[DD-r2SCANH+SOC] CuRbCs4O2Te (No. 123), in the unit cell of Cs4RbCuO2Se: calculated Eg (direct) = 3.146 eV
[r2SCAN] CsCl-type VFe (remark: doubtful; without LO-TO splitting): top zone-centre optical mode = 197 cm-1
[r2SCAN] WLi3O3F3 (No. 146) (remark: doubtful): conduction-band effective mass = 5.80 m_0
[PBEsol] ilmenite-type MgSnO3 (R-3): calculated band gap = 2.74 eV; vs experimental value: MgSnO3 (phase not stated): optical gap 3.38 eV (film, direct allowed, spray-deposited from 1:1 Mg:Sn solution, annealed at 500 C, Tauc plot)
[PBEsol] TiZrClF5 (No. 107) (remark: not the ground state): ΔHf = -3.08 eV atom⁻¹
[r2SCAN] ZnAuY2 (No. 123): lowest optical-branch frequency at the BZ center (negative for an imaginary mode) = 75.35 cm-1
[optB88-vdW] CuYAs (No. 187): calculated band gap = 0.00 eV
[r2SCAN] AgYSSe (No. 35): conduction-band effective mass = 0.37 m_0
[LDA] Bi2Hg2RbCs (No. 99): DOS within ~0.2 eV of EF = 0.187 states/eV per atom
[LDA] ZnTl2F4 (No. 139): conduction-band effective mass = 0.43 m_0
[MACE-MPA-0+D3(BJ) (machine-learned potential)] dilanthanum triselenide (No. 167): ΔHf = -1.98 eV atom⁻¹; vs experimental value: La2Se3 (I-43d): formation enthalpy -933.5 kJ/mol, or -1.935 eV/atom
[PBEsol] ordered BeSe0.5Te0.5 (No. 122): hole effective mass (harmonic mean over directions) = 0.392 m_0, modulus of rigidity (Hill average) = 46.47 GPa, polycrystalline Young's modulus (Hill) = 113.8 GPa, elastic modulus C11 = 113.7 GPa, elastic modulus C12 = 46.06 GPa